compound	space group	system	method	WF [eV]
GdCo2Ge2	I4/mmm	(001) facet	r²SCAN	2.76
ScCo2Sn2	Pmmn	(101) facet	r²SCAN	4.54
Y3Co2Ge7	Cmmm	(110) facet, spin-unpolarized	r²SCAN	4.22
Ba3Ge2N2	P21/m	(30-1) surface	r²SCAN	2.51
V2BC	Cmcm	(010) facet	r²SCAN	4.46
TaMn2B4	Immm	(112) facet	r²SCAN	4.65
HgGeSe	P21/m	(100) surface	r²SCAN+rVV10	4.32
ScGe2	Cmcm	(150) surface	LDA	4.38
Ti3C2	R-3m	(01-15) facet	r²SCAN	3.89
BaPd4Sn2	I4/mcm	(310) facet	r²SCAN	3.70
Sr2CuGa7	P-4m2	(111) facet	r²SCAN	3.71
Ti3GeC	Cmcm	(130) surface	r²SCAN	4.20
Pd3Pb2Sb	P6_3/mmc	(10-10) facet	r²SCAN+rVV10	4.30
V8N	P4_2/mnm	(100) facet	r²SCAN	4.75
ScInTe2	R-3m	(10-14) facet	r²SCAN	3.58
MgZr3Zn4	I4/mmm	(114) facet	r²SCAN	4.27